DFT results

With r²SCAN on r²SCAN+rVV10 geometries, we obtain for a Br atom (in Br3Sn; bonded to Sn) of the adsorbed product of the step O-H* + SnBr4 → O-SnBr3* + HBr on hydroxylated wurtzite ZnO(0001) (5.6 bridging OH/nm²) (adsorbed at an areal density of 0.92/nm²) (remark: the slab has an unscreened polarization field; the product may have lower forms; less sure, as electrons probably drifted into a level that the hole pulls down) a final-state Bader charge of Br, including the core-hole charge of 0.17 e and an increase in the adsorbate's Bader electron population with the core hole (an overestimate of the charge transfer) of 0.35.